Calculations on an O atom (neighbours Ga at 1.80 Å (which has 4 O), Zn at 1.94 Å (4 O), In at 2.12 Å (5 O)) in InGaZnO4 quenched into the amorphous state at 270 K ps⁻¹ (no defects, quench #2) with r²SCAN ΔSCF (remark: not checked against measurements; a learned potential made the glass) yield an O 1s core-level shift (CLS) from the mean O binding energy in the pristine film of 0.14 eV.